Computed values

Task: estimate the r2SCAN+rVV10 on r2SCAN geometries result for cleavage fracture along a (100) sheet of H_i defects in Mo in Im$\bar{3}$m (2.52 H per nm² or 1 per 4 primitive cells of the plane, neutral cell, cut between atomic planes 1.58 Å apart) (remark: r2SCAN probably overstates the clean faces' magnetism).
Answer: change in the relaxed work of separation per H atom (its segregation energy from the crystal to the new surface, negative if it embrittles) -1.41 eV and relative change in the relaxed work of separation (from the pure crystal's) -7.6 %

Q: What does one-shot HSE06 on r2SCAN+rVV10 orbitals and geometries give for an unsupported 12-cation-layer Hf$_{0.5}$Zr$_{0.5}$O$_{2}$ (201) slab cleaved from the antipolar Pbca phase (indexed on a 10.0 × 5.2 × 5.1 Å cell, Hf and Zr in alternate planes, bare) (remark: not checked against measurements; the k-mesh can miss a band edge)?
A: The ionisation energy (mean of both faces) is 6.83 eV, the electron affinity (mean of both faces) is 1.54 eV and the calculated band gap (counting any surface states) is 5.30 eV.

Q: What does r2SCAN+rVV10 give for one bismuth atom adsorbed on a 1T-phase ZrS$_{2}$ monolayer (remark: this method missed its lab check on barriers; may depend on the cell and k-mesh)?
A: The hopping diffusion barrier in the easiest direction is 0.159 eV.

Q: What does DFT-HSE06 give for a Hf atom (bonded to 6 O at 2.00 to 2.75 Å; 1.9 Å from the defect's centre; 5.1 Å into the amorphous HfO2 from the SiO2/HfO2 interface nearest the channel's upper face) at an O vacancy (charge 0; 4.8 Å into the amorphous HfO2 from the SiO2/HfO2 interface nearest the channel's upper face) in a stack of HfO$_{2}$/SiO$_{2}$/Si(110) (remark: one small model of the interface)?
A: The intrinsic-atomic-orbital (IAO) charge of Hf (ground state) is 1.14 e.

Q: What does r2SCAN on r2SCAN+rVV10 geometries give for an O atom (bonded to C and Al, and to Ga of the surface) of intact adsorbed AlMe2(OiPr) on clean GaN(10$\bar{1}$0) (coverage 1.01 per nm²) (remark: at best metastable, as a reacted form is lower)?
A: The Bader charge of O (ground state) is -1.33 e, the Bader charge of O (with the core hole, counting its charge) is -0.79 e and the adsorbate's gain of Bader electrons with the core hole (which overstates the charge transfer) is 0.20.

Task: estimate the DFT-PBEsol result for a single Mn adatom at a close-packed step on the Rh(100) surface.
Answer: distance to the nearest Rh atom (at the step's foot) 2.49 Å, Bader charge (at the step's foot) 0.67 e and magnitude of its Hirshfeld spin moment (at the step's foot) 3.94 μB

Task: estimate the r2SCAN+rVV10 result for a surface O atom (bonded to H and Zn; accepting an H bond from O; 0.6 Å above the adsorbate-free surface's top heavy atom) beside reacted B2H6 (rearranged) on hydroxylated w-ZnO(0001) with a bridging OH coverage of 5.6 nm⁻² (coverage 0.92 per nm²) (remark: the slab has an unscreened polarization field; other products may be lower).
Answer: bond length O-H 0.96 Å, bond length O-Zn 1.94 Å and hydrogen-bond length from H to its acceptor (accepted from O) 1.42 Å

Q: What does DFT-r2SCAN give for a Ga atom (neighbours O at 1.81, 1.85, 1.90 and 2.02 Å; nearest metal Ga at 3.15 Å; 1.64 Å from the defect) at an O vacancy (charge +2; the missing O was bonded to 3 Ga; nearest metals Ga at 1.6 Å, Ga at 2.3 Å, Ga at 3.0 Å, Ga at 3.2 Å and Ga at 3.3 Å) in amorphous oxide with a metal composition of In:Ga:Zn = 1:4:1 (remark: not checked against measurements; a learned potential made the glass; includes a lasting rearrangement of the glass; without the cell's charged background, about 0.2 eV higher per unit of positive charge; with the core hole its sign may differ)?
A: The initial-state Ga 1s binding-energy shift (relative to its element's mean in the defect-free film) is 0.42 eV and the initial-state Ga 1s binding-energy shift (relative to the same atom without the defect) is 0.36 eV.

Q: What does RPBE on rescaled r2SCAN geometries give for a pair of substitutional molybdenum (replacing aluminum) and interstitial hydrogen atoms in Al in Fm$\bar{3}$m (108-site supercell, 3.40 Å apart, sharing 2 host neighbours, H beside 4 Al) (remark: not checked against measurements)?
A: The binding energy (positive if they attract) is 0.078 eV.

Q: What does LAK on r2SCAN geometries give for an O atom (bonded to 2 Ga and 2 Zn at 1.88 to 2.17 Å) in amorphous InGaZnO$_{4}$ cooled from the melt at 3 K/ps (defect-free, quenched sample 6) (remark: such values missed their lab check; a learned potential made the glass)?
A: The quadrupole coupling C_Q of ¹⁷O is 3.11 MHz.

Task: estimate the HSE06 on r2SCAN geometries result for InAlP2 (P-4m2) with Si on 12.5% of the In sites (1.4×10²¹ cm⁻³) (ordered alloy, periodic array of neutral dopants, at the undoped r2SCAN lattice, no spin-orbit coupling) (remark: this method missed its lab check; the Fermi level is uncertain; the sampled k-points may miss some valleys).
Answer: Fermi level above the valence band edge 2.556 eV

Task: estimate the DFT-r2SCAN result for the vacancy-C pair ($\mathrm{V_{Si}}$–$\mathrm{C_{Si}}$) in 4H-SiC (in its lowest form at each charge) (remark: the spin is unsure; not checked against measurements).
Answer: lowest principal value of the elastic dipole (positive if it expands the crystal) (charge -2, Fermi level at the valence band top) -14.0 eV, middle principal value of the elastic dipole (positive if it expands the crystal) (charge -2, Fermi level at the valence band top) -13.4 eV and highest principal value of the elastic dipole (positive if it expands the crystal) (charge -2, Fermi level at the valence band top) 1.6 eV

Q: What does LDA on r2SCAN+rVV10 geometries give for (001)-oriented polar orthorhombic ZrO$_{2}$ (space group Pca2_1) between short-circuited nitrogen-terminated VN(111) electrodes (8 cation planes thick, rock-salt VN strained to fit the film, abrupt single-domain model, polarization counted from cubic fluorite) (remark: not checked against measurements; the electrode is strained by up to 5.0%; an electrode reconstructed)?
A: The out-of-plane electric field in the film (negative if it opposes the polarization) is 4.7 MV/cm.

Task: estimate the DFT (LDA) result for polar o-Hf$_{0.5}$Zr$_{0.5}$O$_{2}$ co-doped on the cation sublattice with Ba (3.12%) and Ta (6.25%) (stress-free, one quasi-random Zr15Hf14Ta2BaO64 cell, single domain, axis 1 the long one and 3 along the polarization as counted from fluorite) (remark: not checked against measurements).
Answer: piezoelectric constant d33 -3.4 pm/V, piezoelectric constant d31 -1.7 pm/V, piezoelectric constant d32 -2.3 pm/V, piezoelectric constant d15 -1.5 pm/V, piezoelectric constant d24 9.6 pm/V and piezoelectric constant d33,f of a clamped film (along c) -4.84 pm/V

Q: What does r2SCAN+rVV10 give for a surface Hf atom (bonded to 5 O and 2 F, and to O of the adsorbate; 1.3 Å below the adsorbate-free surface's top heavy atom) beside intact adsorbed H2O2 on fluorinated monoclinic HfO$_{2}$(001) with 7.6 × 10¹⁴ bridging F atoms/cm² (coverage 0.95 per nm²) (remark: one of several forms of this termination; the surface is metastable, as it has a lower form)?
A: The shortest bond length Hf-O is 2.00 Å, the longest bond length Hf-O is 2.34 Å, the shortest bond length Hf-F is 2.12 Å, the longest bond length Hf-F is 2.13 Å and the bond length Hf-O (to the adsorbate) is 2.65 Å.

Q: What does r2SCAN ΔSCF on r2SCAN+rVV10 geometries give for a C atom (bonded to 3 H and Ga) of intact adsorbed GaMe3 on bare W(110) slab (coverage 0.88 per nm²) (remark: its lab check passed, but had no case like this; at best metastable, as a reacted form is lower)?
A: The core-level C 1s binding energy (from the Fermi level, calibrated to one measured line) is 283.30 eV.

Q: What does DFT-PBEsol give for the band of the C-H stretch of CH bonded to two C and Ru (the higher in wavenumber of 2 such; 8 modes per cell) at the reacting site after the step RuCp2 → C10H9Ru* + H* (RuCp2 dissociates at a C-H bond of a ring) on Ir(111) with 0.25 ML of O in fcc hollows, (2×2) (1.0 nm² cell) (remark: such values missed their lab check in r2SCAN+rVV10; the product may have lower forms)?
A: The harmonic wavenumber (intensity-weighted mean) is 3148 cm-1.

Task: estimate the r2SCAN+rVV10 result for the reaction Cu(SMe2)* + SMe2(g) → Cu(SMe2)2* at a top Cu atom (originally bonded to 3 Cl) on CuCl (110) surface (1.60 nm² cell) (remark: not checked against measurements; the whole slab distorted, so it may not be the real surface).
Answer: reaction energy of the ligand's uptake -0.96 eV

Task: estimate the binary-encounter-Bethe (BEB) theory on G0W0 levels//ωB97X-D3(BJ) result for gaseous InMe(tBu) (name: (tert-butyl)(methyl)indium) (remark: not checked against measurements).
Answer: total electron-impact ionization cross section at 8 eV 0.257 Å², total electron-impact ionization cross section at 10 eV 0.986 Å², total electron-impact ionization cross section at 12 eV 1.77 Å², total electron-impact ionization cross section at 15 eV 3.98 Å², total electron-impact ionization cross section at 20 eV 8.54 Å² and total electron-impact ionization cross section at 30 eV 14.8 Å²

Task: estimate the PW6B95-D3(BJ)//ωB97X-D3(BJ) result for PtF6 + (CH3)2NNH2 → Pt(CH3N(CH3)NH)F5 + HF (protonolysis, gas phase) (remark: the same calculation in ωB97M-V missed its lab check on transition metals' reaction enthalpies; strong spin-orbit coupling is left out).
Answer: reaction enthalpy at 298 K -434.7 kJ/mol

Task: estimate the rev-vdW-DF2 result for the reaction Ru(acac)3* → Ru(acac)2* + acac* on Al-terminated RuAl(100) precovered with 2.5 CH3 per nm² (1.61 nm² cell, acac: acetylacetonate) (remark: this method missed its lab check on clean surfaces' barriers; the clean surface's value is doubtful; DFT didn't follow the whole path).
Answer: energy of the transition state less that on the clean surface, both relative to the gas -0.55 eV

Q: What does ωB97M-V/SMD//B3LYP-D4 give for the 2nd TS of Si-O scission in SiO$_{2}$ wet etching (etchant H$_{3}$PO$_{4}$, water solvent, cluster model Si(OH)F$_{2}$-OSiH$_{3}$) (4 further explicit waters, etchant at 1 mol/L, associative path; at this point: H transfer)?
A: The Si-O Wiberg bond order (bond to the leaving group) is 0.46, the intrinsic atomic orbital charge on the central Si is 1.97 e and the intrinsic atomic orbital charge on the leaving O is -0.90 e.

Task: estimate the DFT-r2SCAN result for C on S's site next to Mo on W's site in 2H-WS2 in P63/mmc (2H polytype, at the measured lattice, charge 0, Cs symmetry, local vibrational mode: the 3rd highest of 5, mainly a stretch of Mo-C).
Answer: isotope shift of the harmonic wavenumber (¹³C in place of ¹²C at the defect's C) -22.7 cm-1

Q: What does r2SCAN+rVV10 give for the etch step (*O)3SiF + HF(g) + H2O(g) → (*O)2SiF2 + *OH + H2O(g) (HF breaking the Si-O back bond, with H2O as the proton's relay) on amorphous SiO$_{2}$ slab carrying 4.1 F atoms per nm² of surface (at the Si that starts bonded to F at 1.56, O at 1.61, O at 1.62 and O at 1.64 Å, whose 1.64 Å bond breaks, 1.45 nm² cell) (remark: one patch of a glass that a learned potential made; one site of one small amorphous model; the surface is metastable, as it has a lower form)?
A: The length of the new Si-F bond in the product is 1.57 Å and the length of the new O-H bond in the product is 0.96 Å.

Q: What does r2SCAN+rVV10 give for a gain peak (mostly the O-H stretch of OH bonded to Ga) in the infrared difference spectrum (after less before, reacting groups only, field normal to the surface, 20 cm-1 line width) of the step O-H* + SiMe3(NMe2) → O-SiMe3* + HNMe2 on (OH + H)/GaAs(110) at full coverage (one OH atop each surface Ga, one H atop each surface As) (1.4 nm² cell) (remark: not checked against measurements; the product may have lower forms)?
A: The infrared intensity gained (per cell, as that of one line of the same height) is 5.1 km/mol.

Task: estimate the DFT-HSE06 result for the In-Au pair ($\mathrm{In_{Si}}$–$\mathrm{Au_{Si}}$) in Si-I (in its lowest form at each charge) (remark: the spin is unsure).
Answer: lowest principal value of the elastic dipole (positive if it expands the crystal) (charge 0) 1.8 eV, middle principal value of the elastic dipole (positive if it expands the crystal) (charge 0) 12.6 eV and highest principal value of the elastic dipole (positive if it expands the crystal) (charge 0) 12.6 eV

Task: estimate the ωB97M-V/C-PCM//B3LYP-D4 with no outer waters result for the aqueous equilibrium [VO2(H3PO4)(H2O)3]⁺ + H3PO4 ⇌ [VO(H2PO4)(H3PO4)(OH)(H2O)2]⁺ + H2O (ligand, in any protonation state: phosphate) (remark: not checked against measurements, and ωB97M-V/SMD's mean absolute error on binding constants is 9.3 log units).
Answer: log10 of the equilibrium constant at 25 °C 5.4

Task: estimate the transition-state theory with Eckart tunneling on r2SCAN-D4//ωB97X-D3(BJ) result for the gas-phase silylation W((CH3)3CN)2(N(CH3)2)2 + SiH4 → W((CH3)3CN)2(N(CH3)2)(SiH3) + HN(CH3)2 (remark: not checked against measurements).
Answer: log10 of the rate constant in cm³ molecule⁻¹ s⁻¹ (100 °C, high-pressure limit) -31.5, log10 of the rate constant in cm³ molecule⁻¹ s⁻¹ (200 °C, high-pressure limit) -27.6, log10 of the rate constant in cm³ molecule⁻¹ s⁻¹ (300 °C, high-pressure limit) -25.1 and log10 of the rate constant in cm³ molecule⁻¹ s⁻¹ (400 °C, high-pressure limit) -23.3

Task: estimate the ωB97X-D3(BJ) result for the reactant complex of the gas-phase ligand exchange NbH2Cl3 + BH3 → NbH3Cl2 + BH2Cl (singlet).
Answer: Nb-Cl distance (bond that the reaction breaks) 2.28 Å, Nb-Cl Mayer bond order (bond that the reaction breaks) 1.13, B-H distance (bond that the reaction breaks) 1.27 Å, B-H Mayer bond order (bond that the reaction breaks) 0.61, Nb-H distance (bond that the reaction forms) 1.96 Å and Nb-H Mayer bond order (bond that the reaction forms) 0.32

Q: What does LAK on r2SCAN geometries give for rutile GeO$_{2}$ (P42/mnm) with W at 6.25% of the Ge positions and a dopant density of 2.2 × 10²¹ /cm³ (periodic array of neutral dopants, at the undoped r2SCAN lattice, site symmetry mmm, no spin-orbit coupling) (remark: not checked against measurements; another form is close in energy, and other methods may prefer it)?
A: The calculated mean energy of the lowest majority-spin W d level in the gap (above the valence band edge) is 1.77 eV, the calculated bottom of the lowest majority-spin W d level in the gap (above the valence band edge) is 1.68 eV, the calculated top of the lowest majority-spin W d level in the gap (above the valence band edge) is 1.85 eV, the filling of the lowest majority-spin W d level in the gap is 100 % and the share on W of the lowest majority-spin W d level in the gap is 78 %.

Task: estimate the transition-state theory on RPBE//r2SCAN+rVV10 result for the reaction Cl* + H* → HCl (ligand's removal by adsorbed hydrogen; following HCl → Cl* + H*) on bare Pt(111) (1.07 nm² cell) (remark: not checked against measurements; its electronic state is in doubt; the products lie above the transition state).
Answer: log10 of the rate constant of crossing the barrier in s⁻¹ (from the start of the path, 100 °C) 8.1, log10 of the rate constant of crossing the barrier in s⁻¹ (from the start of the path, 200 °C) 9.3, log10 of the rate constant of crossing the barrier in s⁻¹ (from the start of the path, 300 °C) 10.1 and log10 of the rate constant of crossing the barrier in s⁻¹ (from the start of the path, 400 °C) 10.6

Task: estimate the PBE0-D3(BJ)//ωB97X-D3(BJ) result for the reaction of BI$_{2}$CH$_{3}$ with HI to form BI$_{3}$ and CH$_{4}$ in the gas phase (remark: the same calculation in ωB97M-V missed its lab check on activation energies).
Answer: activation enthalpy at 298 K (from separated reactants, singlet path) 93.2 kJ/mol